TiRuPtGa (space group I-4m2, No. 119) | r²SCAN | field gradient Vzz (Pt) 14.0 ×10²¹ V/m² | field gradient's asymmetry (Pt) 0.00
Y3CuO6 (space group P-1), interstitial Y | r²SCAN with HSE06 band edges (remark: further charges may be stable) | transition level below conduction band (+2/+1) 0.17 eV
GeSi2O6 (space group C2/c, No. 15), at 600 K | r²SCAN | lattice thermal conductivity (a) 3.9 W/(m K) | lattice thermal conductivity (b) 2.4 W/(m K) | lattice thermal conductivity (c) 3.6 W/(m K)
AuTeBr7 (space group P-1, No. 2) | r²SCAN+rVV10 | field gradient Vzz (Au) 4.31 ×10²¹ V/m² | field gradient's asymmetry (Au) 0.67 | quadrupole coupling size (Au) 57.0 MHz | highest NQR line (Au) 30.6 MHz
C8H6CdCl2N4 (space group Cmcm, No. 63) | r²SCAN+SOC | undoped carriers of each sign (900 K) 1.5e+15 per cm³
zinc-blende GeSi (space group F-43m), interstitial W | HSE06 | transition level above valence band (+1/0) 0.37 eV | transition level below conduction band (+1/0) 0.73 eV
cubic Bi4Si3O12 (100) contacted by hexagonal MoP (10-10) | r²SCAN+rVV10 with HSE06 band edges (remark: this method failed a lab check: a barrier's change between two metals on one substrate) | electron barrier 1.82 eV
K4La3NpSe8 (space group R-3m, No. 166) | r²SCAN+rVV10 | computed band gap with spin-orbit coupling 1.01 eV